compound  case  method  remark  result
bare tungsten(110)  reaction [C4H9S]* + LaCp3 → C5H5* + [C4H9S]La(C5H5)2 (LaCp3 = tris(cyclopentadienyl)lanthanum) at a full inhibitor layer of butanethiol (bound by BuSH → C4H9S* + ½ H2; 6.1 per nm²), less one molecule per cell,, 1.48 nm² supercell  rev-vdW-DF2//r²SCAN+rVV10  not checked against measurements; from a constrained structure, not a true saddle; the reference layer relaxed to a lower form  transition-state energy (relative to the separated reactants) 4.18 eV; activation barrier (from the adsorbed state) 4.88 eV
hydroxylated m-HfO2(-111) (2.3 terminal OH/nm², 2.3 bridging OH/nm²)  reaction [C6H6N]* + Ru(EtCp)2 → EtCp* + [C6H6N]Ru(EtCp) (Ru(EtCp)2 = bis(ethylcyclopentadienyl)ruthenium) at a full inhibitor layer of aniline (bound by aniline + OH* → C6H6N* + H2O; 4.6 per nm²), less one molecule per cell,, 1.31 nm² supercell  ωB97M-V//r²SCAN+rVV10  not checked against measurements; from a constrained structure, not a true saddle  transition-state energy (relative to the separated reactants) 5.62 eV; activation barrier (from the adsorbed state) 6.57 eV
clean TiN(100) surface  tricarbonyl(cycloheptatriene)molybdenum adsorbed on a full inhibitor layer of pyridine (bound by pyridine → C5H4N* + ½ H2; 4.5 per nm²), 1.78 nm² surface unit cell, gas-phase pressure of 10 Pa  transition-state theory on rev-vdW-DF2//r²SCAN+rVV10  not checked against measurements; its electronic state is in doubt; with estimated vibrations  log10 of the equilibrium fractional coverage by the intact molecule, ignoring reactions (250 °C) -10.2
amorphous SiO2 after drying, with exposed, strained Si and a free OH coverage of 1.4 per nm²  reaction C6H6N* + H2 → aniline + H* at a full inhibitor layer of aniline (bound by aniline → C6H6N* + H*; 1.4 per nm²), 1.45 nm² supercell  r²SCAN+rVV10  one patch of a glass that a learned potential made; the slab has a lower form  Bader charge of the reacting Si atom at the transition state 3.28 e; Bader charge of the reacting N atom at the transition state -1.44 e